Simulation summary

We ran SCAN+rVV10 on Mn$_3$SiGe (R-3m, No. 166) and found that its density of states within about 0.4 eV of the Fermi level is 0.568 states/eV per atom, its spin polarisation near the Fermi level is -45.10 % and its largest spin moment on one atom is 2.753 μB.

When neutral H$_\text{i}$ in Ti$_6$CoGa$_2$ (P-62m, No. 189) (simulation box of 27 atoms) is calculated with DFT-HSE06, the density of states within about 0.4 eV of the Fermi level is 0.745 states/eV per atom.

We ran DFT-PBEsol on Au$_4$In$_5$Sn$_3$ (R3m, No. 160) and found that its elastic constant C33 is 100.0 GPa, its elastic constant C44 is 20.40 GPa and its Poisson's ratio (Hill average) is 0.372.

We ran DFT-r2SCAN on Tl2HgSe2 (P21/c) and found that its lattice constant a is 4.233 Å, its lattice constant b is 11.61 Å and its lattice constant c is 6.388 Å.

We ran DFT-r2SCAN on P$_\text{Ir}$ in rutile-type IrO$_2$ (sublattice concentration 1/8) and found that its lattice constant a is 4.460 Å, its lattice constant c is 3.090 Å, its mean distance from the doped site to its 6 nearest neighbours is 1.763 Å and its change in volume per atom is -3.436 %.

We ran MACE-MPA-0 (machine-learned potential) on Sc2HfRu3 (P4/mmm) and found that its bulk modulus is 154 GPa.

We ran TPSS on Li$_2$SrSe$_2$ (P-3m1, No. 164) and found that its hole mass (harmonic mean over directions) is 0.529 m_e.

When Ti4TaRu3Al2 (P4mm) is calculated with DFT-PBEsol, the volume is 15 Å³ per atom.

When the (001) surface of MnSbTe (P2$_1$/c, No. 14) (8.9 Å thick film) is calculated with PBEsol+DMFT, the largest lasting moment of a d shell in the paramagnet is 3.264 μB and the largest instantaneous moment of a d shell is 3.456 μB.

When the (001) surface of RhSbS (P2$_1$3, No. 198) (6.0 Å thick film) is calculated with sX-LDA, the theoretical band gap is 0.7 eV.

We ran DFT-r2SCAN on Sc$_\text{Y}$ (site 2 of 2) in Y$_3$GeTe$_2$ (C2/m, No. 12) (sublattice concentration 1/18) and found that its substitution energy is 0.6 eV.

When neutral V$_\text{Bi}$ in Rh$_6$B$_2$Sn$_3$Bi$_2$ (P-62m, No. 189) (simulation box of 26 atoms) is calculated with HISS, the density of states within about 0.4 eV of the Fermi level is 0.279 states/eV per atom.

We ran PBEsol+U on neutral V$_\text{K}$ in KMnCO$_3$F (P-6c2, No. 188) (simulation box of 42 atoms) (remark: not the ground state) and found that its net spin moment of the cell is 29 μB and its largest spin moment on one atom is 4.606 μB.

We ran EAM (force field) on the (110) surface of FeNiCu$_2$ (P4mm, No. 99) (7.1 Å thick film) and found that its surface energy is 1.6 J/m².

We ran DFT-r2SCAN on Sn$_\text{I}$ (site 3 of 4) in KAuI$_4$O$_{12}$ (P1, No. 1) (dopant: Sn, 8.33%) and found that its mean distance from the doped site to its 3 nearest neighbours is 2.015 Å and its change in volume per atom is -4.531 %.

We ran MACE-MPA-0 (machine-learned potential) on Sc4HfTiNb2Ge4 (I-42m) and found that its volume is 19 Å³ per atom.

When Na2IrO4 (C2/m) is calculated with DFT-HSE06, the largest spin moment on one atom is 0.517 μB.

When Bi substituting for Te in AgCuAl2Te4 (I-4) (1 in 16) is calculated with DFT-r2SCAN, the substitution energy is 1.8 eV.

We ran PET-OMat-S (machine-learned potential) on SrIrIn$_2$Ga$_2$ (Pmma, No. 51) and found that its lowest optical phonon at the zone centre (negative if imaginary) is 49.96 cm⁻¹.

We ran r2SCAN+SOC on neutral V$_\text{Pd}$ (site 1 of 5) in PtPd$_{12}$Sn$_3$ (P4/mmm, No. 123) (32-atom simulation cell, with respect to the elemental phases) (remark: doubtful: it includes the strain energy of another functional's geometry) and found that its defect formation energy is 1.3 eV.

We ran DFT-r2SCAN on neutral V$_\text{P}$ in UPS (P4/nmm, No. 129) (simulation box of 24 atoms) (remark: doubtful) and found that its net spin moment of the cell is 18.42 μB.

We ran PBEsol+D3(BJ) on a neutral Ba vacancy in BaAgIn6 (P4/mmm) (32-atom cell) and found that its density of states within about 0.4 eV of the Fermi level is 0.362 states/eV per atom.

We ran MGGAC on AgC$_2$N$_2$H$_4$S (P-1, No. 2) and found that its theoretical widest gap near the Fermi level is 3.654 eV and its theoretical gap between filled and empty levels is 3.654 eV.

We ran optB88-vdW on a neutral Ga-on-Sc antisite (next to 3 C) in Sc4Ga2CN (P-3m1) (32-atom cell) and found that its density of states within about 0.4 eV of the Fermi level is 0.517 states/eV per atom.